{"formula": "Au1 F6 Pd1 Rb2", "sg": "Fm3̄m", "xc": "HSE06", "heat of formation [eV/atom]": -1.8}
{"formula": "In1 Mg1 Zr2", "sg": "Cmmm", "xc": "RPA@r²SCAN", "heat of formation [eV/atom]": -0.2}
{"formula": "Pt1 S1 Te3 Ti1", "sg": "P3m1", "xc": "r²SCAN+D3(BJ)", "heat of formation [eV/atom]": -0.8}
{"formula": "Ag1 Al1 Pd1 Zr1", "sg": "F4̄3m", "xc": "LDA", "heat of formation [eV/atom]": -0.6}